bare W(110), surface W atom (bonded to 10 W, and to 2 C of the adsorbate; 0.1 Å above the adsorbate-free surface's top heavy atom) beside intact adsorbed hexafluoroacetylacetone (enol), coverage 0.88 per nm²
functional: RPBE ΔSCF on r2SCAN+rVV10 geometries
remark: its lab check passed, but had no case like this
EB(W 4f7/2) (EF = 0, calibrated to one experimental line): 31.30 eV
tungsten 4f7/2 core-electron binding energy shift (ΔCEBE) from the same level in the substrate: -0.09 eV